First-principles data

compound  space group  case  theory  remark  result
transfer of one H atom from adsorbed cyclo[CH(SiH<sub>3</sub>)CHCHCHCH] to the surface, giving cyclo[CH(SiH<sub>2</sub>)CHCHCHCH]*, on the silicon-terminated (111) facet of CoSi<sub>2</sub>  -  -  rev-vdW-DF2  DFT didn't follow the whole path  d<sub>TS</sub>(Si-H), breaking bond 1.52 Å; abs(ν<sub>imag</sub>) at the TS, rigid slab 127 cm^-1; net adsorbate charge at the transition state from Bader analysis -0.74 e; ZPE correction to the forward barrier -0.07 eV
reaction Ru(PF3)5(g) + 15 H2O(g) → Ru(s) + 15/2 O2(g) + 5 PH3(g) + 15 HF(g)  -  -  ωB97M(2) with measured sublimation enthalpies  the same calculation in ωB97M-V missed its lab check  ΔH<sub>rxn</sub>(298 K) 46.81 eV
InGaZnO<sub>4</sub> (amorphous, low density, 5.53 g/cm³)  -  O atom (bonded to 2 Ga and 1 Zn at 1.83 to 2.00 Å), defect-free, melt-quenched sample 8  HSE06 on r2SCAN geometries  such values missed their lab check; a learned potential made the glass  NQCC C_Q for ¹⁷O 5.59 MHz
C at an interstitial site in the Σ9(114)[1-10] symmetric tilt grain boundary of bcc Mo  -  GB area per C atom 0.21 nm², pulled perpendicular to the GB at 0 K with Poisson contraction suppressed, GBs spaced 14 Å apart in a 36-site bicrystal of minimum transverse size 4.5 Å  r2SCAN meta-GGA  not checked against measurements; usually a few % past an instability  theoretical tensile strength (peak normal stress) 38.3 GPa
gaseous RhF(NH2)  -  name: amidofluororhodium  B2GP-PLYP-D3(BJ)//ωB97X-D3(BJ)  a ground state's spin is unsure  electronic spin-state splitting E<sub>doublet</sub> − E<sub>quartet</sub> 0.07 eV
monoclinic ordered Hf<sub>0.5</sub>Zr<sub>0.5</sub>O<sub>2</sub>  P2<sub>1</sub>  Na<sub>Hf</sub> center, ordered phase of the alloy  HSE06 hybrid DFT  this charge state isn't settled  Na–O nearest-neighbour bond length for charge -3 2.19 Å; Na displacement from the ideal lattice site, charge state -3 0.06 Å
hydroxylated monoclinic ZrO2(-111), with 4.5 bridging OH per nm², carrying the product of O-H* + RuCp2 → O-Ru(C5H5)* + CpH  -  reaction Ru(C5H5)* + H2 → RuH(C5H5)* + H* (with that H on an atom that held the fragment), at a gas pressure of 10 Pa, in a 1.33 nm² simulation cell  transition-state theory on ωB97M-V//r2SCAN+rVV10  not checked against measurements; a lower path may exist; the precursor's own reaction is doubtful  Arrhenius activation energy at 250 °C, relative to the adsorbed state 0.98 eV; log10(k/s⁻¹) from the adsorbed state at 250 °C 1.8; log10(k<sub>rev</sub>/s⁻¹) at 250 °C -0.8; lg(r<sub>f</sub> / s⁻¹) per site, reverse reaction excluded, T = 250 °C -6.5
alpha-quartz silica  -  As<sub>Si</sub>-H<sub>i</sub>, charge +1, spin 1/2, about C1 symmetry, nucleus: O with 1 H at 0.99 Å, 1 Si at 1.68 Å and 1 As at 2.20 Å, 2.2 Å from the atom with the most spin  HSE06 hybrid DFT  this charge is never the stable one  local p-channel spin population (PAW-sphere projection) 0.151 electrons
Al(CH<sub>3</sub>)<sub>2</sub>Cl<sub>2</sub>* → Al(CH<sub>3</sub>)Cl<sub>2</sub>* + CH<sub>3</sub>* on Al-terminated Al<sub>3</sub>Ti(110)  -  -  r2SCAN+rVV10//rev-vdW-DF2  the same calculation in rev-vdW-DF2 missed its lab check  activation barrier relative to the adsorbed reactant 1.10 eV
freestanding (011)-oriented HfO<sub>2</sub> thin film 6 cation layers thick, cut from the ferroelectric orthorhombic Pca2_1 phase  -  c as polar axis, positive polar surface functionalized with OH⁻ and negative one with H⁺, areal density 1 per 37 Å² each  r2SCAN on r2SCAN+rVV10 geometries  not checked against measurements; sensitive to the arrangement of H  difference in vacuum energy level, positively poled face minus negatively poled face 1.19 eV
ZrO<sub>2</sub> (Pca2₁) doped with Ce at 12.5% of the cation sublattice  -  (001) film, ε<sub>xx</sub> = ε<sub>yy</sub> = 0%, single SQS cell (Zr<sub>28</sub>Ce<sub>4</sub>O<sub>64</sub>)  r2SCAN+rVV10  -  average AIM (Bader) charge of Ce 2.41 e; average AIM (Bader) charge of Zr 2.69 e; average AIM (Bader) charge of O -1.33 e
rearrangement of adsorbed Ta(NH<sub>3</sub>)Br<sub>3</sub> to adsorbed Ta(HBr)(NH<sub>2</sub>)Br<sub>2</sub> on the N-terminated (10-11) surface of ε-TaN  -  -  r2SCAN+rVV10//rev-vdW-DF2  the same calculation in rev-vdW-DF2 missed its lab check; only an estimate, as no saddle converged  activation barrier relative to the adsorbed reactant 2.03 eV